| formula | system | functional | remark | d(Na–C) for the 4 closest C atoms [Å] | radial force constant kr between Na and each of its 4 nearest C neighbours [eV/Å²] |
|---|---|---|---|---|---|
| 3C-SiC | point defect Na_{Si}, charge state 0, 3 unpaired spins | hybrid DFT (HSE06) | from a small supercell, whose images affect the defect strongly | 2.19 | 5.6 |